formula; symmetry; case; method; remark; result
Pd1 S1 Se1; Pca21; neutral point defect S(Se), 24-atom cell; rev-vdW-DF2; -; "mean outward shift of the defect site's first shell of neighbours -0.053 Å; largest shift of a host atom 0.071 Å"
Co1 Li3 N2; C2/c; neutral point defect V(Li) (next to 1 Co, 5 Li and 4 N), 24-atom cell; PBE; -; "mean outward shift of the defect site's first shell of neighbours -0.087 Å; largest shift of a host atom 0.272 Å"
Br2 Ga1 Ni1 S2; Pmm2; neutral point defect V(S) (site 2 of 2), 24-atom cell; rVV10; -; "mean outward shift of the defect site's first shell of neighbours 0.163 Å; largest shift of a host atom 0.287 Å"
NaPt2Se3; P63mc; neutral Na-on-Pt antisite (6-fold site), 24-atom cell; PBEsol; -; "mean outward shift of the defect site's first shell of neighbours 0.297 Å; largest shift of a host atom 0.370 Å"
Al1 Ga3 O6; R3; neutral point defect Ga(Al), 40-atom cell; r²SCAN; -; "mean outward shift of the defect site's first shell of neighbours 0.051 Å; largest shift of a host atom 0.064 Å"
C4 Hf3 W1; R-3m; neutral point defect V(W), 32-atom cell; PBE; -; "mean outward shift of the defect site's first shell of neighbours 0.073 Å; largest shift of a host atom 0.086 Å"
Bi1 Sb3 Se3 Te3; Cm; neutral point defect V(Sb) (site 2 of 3), 30-atom cell; rev-vdW-DF2; -; "mean outward shift of the defect site's first shell of neighbours -0.039 Å; largest shift of a host atom 0.160 Å"
Pt2 Sn3; P63/mmc; neutral point defect V(Sn) (6-fold site), 30-atom cell; PBEsol; -; "mean outward shift of the defect site's first shell of neighbours 0.147 Å; largest shift of a host atom 0.206 Å"
Cd3 S2 Se1; Imm2; neutral point defect V(Cd) (next to 2 S and 2 Se), 30-atom cell; r²SCAN; -; "mean outward shift of the defect site's first shell of neighbours -0.453 Å; largest shift of a host atom 0.906 Å"
spinel tritin tetranitride; -; neutral point defect V(Sn) (6-fold site), 28-atom cell; PBE; -; "mean outward shift of the defect site's first shell of neighbours 0.159 Å; largest shift of a host atom 0.169 Å"
Pt3 S1 Se5; P3m1; neutral point defect V(Se) (site 1 of 5), 36-atom cell; PBE+D3(BJ); -; "mean outward shift of the defect site's first shell of neighbours 0.016 Å; largest shift of a host atom 0.079 Å"
Hf1 Si4 Ti1; P2/c; neutral point defect V(Ti), 24-atom cell; PBE; -; "mean outward shift of the defect site's first shell of neighbours -0.038 Å; largest shift of a host atom 0.173 Å"
Al1 B1 In1 N3; Cm; neutral point defect Al(In) (site 2 of 2), 36-atom cell; PBEsol; -; "mean outward shift of the defect site's first shell of neighbours -0.190 Å; largest shift of a host atom 0.242 Å"
Al8 Cu4 Y1; Immm; neutral point defect V(Cu), 26-atom cell; PBEsol; -; "mean outward shift of the defect site's first shell of neighbours -0.036 Å; largest shift of a host atom 0.078 Å"
TiSnS2Te2; P3m1; neutral S vacancy (next to 3 Ti), 24-atom cell; r2SCAN+D3(BJ); -; "mean outward shift of the defect site's first shell of neighbours 0.408 Å; largest shift of a host atom 0.415 Å"
Ge4SnSiN8; R3m; neutral Ge vacancy (4-fold site), 28-atom cell; PBEsol; -; "mean outward shift of the defect site's first shell of neighbours 0.125 Å; largest shift of a host atom 0.217 Å"
Cd2 S1 Se1; R3m; neutral point defect V(Se) (site 1 of 2), 32-atom cell; r²SCAN; -; "mean outward shift of the defect site's first shell of neighbours -0.300 Å; largest shift of a host atom 0.714 Å"
In1 N2 Sc1; Pmm2; neutral point defect Sc(In) (site 1 of 3), 24-atom cell; r²SCAN; -; "mean outward shift of the defect site's first shell of neighbours -0.049 Å; largest shift of a host atom 0.072 Å"
K2MgZnF6; Fm-3m; neutral Mg-on-K antisite, 30-atom cell; PBE; -; "mean outward shift of the defect site's first shell of neighbours 0.001 Å; largest shift of a host atom 0.346 Å"
2H-germanium; -; neutral point defect V(Ge), 36-atom cell; PBEsol; -; "mean outward shift of the defect site's first shell of neighbours -0.379 Å; largest shift of a host atom 0.446 Å"
vacancy-ordered double perovskite Rb2WCl6; Fm-3m; neutral point defect V(Rb), 36-atom cell; r²SCAN; -; "mean outward shift of the defect site's first shell of neighbours 0.011 Å; largest shift of a host atom 0.044 Å"
InAl3N4; Cm; neutral Al vacancy (site 1 of 3), 32-atom cell; PBEsol; -; "mean outward shift of the defect site's first shell of neighbours 0.283 Å; largest shift of a host atom 0.345 Å"
Ge1 N8 Si3 Sn2; Pm; neutral point defect Si(Sn) (site 2 of 2), 28-atom cell; PBEsol; -; "mean outward shift of the defect site's first shell of neighbours -0.234 Å; largest shift of a host atom 0.367 Å"
Sn2S3Se; P3m1; neutral Se vacancy, 24-atom cell; PBE+D3(BJ); -; "mean outward shift of the defect site's first shell of neighbours -0.001 Å; largest shift of a host atom 0.621 Å"
Cd5 Mg1 Se6; P3m1; neutral point defect V(Cd) (site 1 of 5), 48-atom cell; r²SCAN; -; "mean outward shift of the defect site's first shell of neighbours -0.099 Å; largest shift of a host atom 0.143 Å"
H2 Mg2 O5 Si1; Cm; neutral point defect V(H) (site 1 of 2), 40-atom cell; PBEsol; doubtful: a label or description may not fit the structure that was computed; mean outward shift of the defect site's first shell of neighbours 0.188 Å
indium monoantimonide-I; -; neutral point defect Sb(In), 32-atom cell; PBE; -; "mean outward shift of the defect site's first shell of neighbours 0.079 Å; largest shift of a host atom 0.079 Å"
La2 Lu2 O9 Y2; P3m1; neutral point defect V(O) (next to 3 La, 3 Lu and 6 O), 45-atom cell; PBE; -; "mean outward shift of the defect site's first shell of neighbours 0.023 Å; largest shift of a host atom 0.076 Å"
Cu1 Li1 O1; C2/m; neutral point defect V(Cu) (5-fold site), 24-atom cell; PBE; -; "mean outward shift of the defect site's first shell of neighbours 0.777 Å; largest shift of a host atom 1.237 Å"
Co3NiSi8; Cmmm; neutral Si-on-Co antisite (site 2 of 2), 24-atom cell; PBEsol; -; "mean outward shift of the defect site's first shell of neighbours 0.127 Å; largest shift of a host atom 0.129 Å"
Mo1 Te4 W1; P-1; neutral point defect V(Mo), 24-atom cell; rVV10; -; "mean outward shift of the defect site's first shell of neighbours -0.064 Å; largest shift of a host atom 0.224 Å"
Se4 Sn1 Ti1; P3m1; neutral point defect V(Se) (site 2 of 4), 24-atom cell; PBE+D3(BJ); -; "mean outward shift of the defect site's first shell of neighbours -0.024 Å; largest shift of a host atom 0.558 Å"